r2SCAN+D3(BJ) predicts that a sheet of ordered InSe0.5S0.5 (two stacked monolayers, same orientation, sulfur over hollow sites) (remark: doubtful) has an electron affinity of 4.35 eV. HSE06 predicts that a sheet of ScGaS3 (remark: doubtful) has an electron affinity of 3.46 eV. SCAN predicts that a sheet of WS2 (parallel-stacked bilayer, S on top of W) (remark: doubtful) has an electron affinity of 4.02 eV. r2SCAN gives a sheet of WSe2 (two monolayers in the same orientation, selenium above selenium) an electron affinity of 3.64 eV. PBE+D3(BJ) gives a sheet of InGaS2 (two layers, parallel, S over Ga) (remark: doubtful) an electron affinity of 4.32 eV. HSE06 predicts that a sheet of WSeTe (remark: doubtful) has an electron affinity of 3.74 eV. PBE+D3(BJ) gives a sheet of Bi2Te2Se (two layers, parallel, Te over Te) an electron affinity of 4.47 eV. LDA gives a sheet of SnS2 (two monolayers in the same orientation, sulfur above sulfur) an electron affinity of 5.48 eV. PBE+D3 gives a sheet of InSe (bilayer, one layer rotated by 180°, Se at the hollow site) an electron affinity of 4.59 eV. PBE predicts that a sheet of VPO3 (remark: doubtful: a missing or small moment may come from starting with too little spin, or none) has an electron affinity of 4.85 eV. HSE06 gives a sheet of InS an electron affinity of 4.17 eV. PBE gives a sheet of MoTe2 an electron affinity of 3.70 eV.